Calculated properties

SiO2/Si(110), Si atom (bonded to 1 H at 1.48 Å, 1 O at 1.77 Å and 2 Si at 2.29 to 2.30 Å; bonded to the added H; 1.0 Å into the Si from the interface) at interstitial H (charge +1; 0.1 Å into the amorphous SiO2 from the interface) in a stack by PBEsol ΔSCF on HSE06 geometries (remark: atoms' shifts narrowly missed their lab check; one small model of the interface; the frozen core made Si's shifts 12% too large in test molecules) -> Si 2p core-level shift relative to the same atom in the defect-free structure 0.79 eV, Si 2p chemical shift due to initial-state effects, relative to the same atom in the defect-free system 0.70 eV, final-state (screening) contribution to the Si 2p binding energy shift relative to the same atom in the defect-free structure 0.09 eV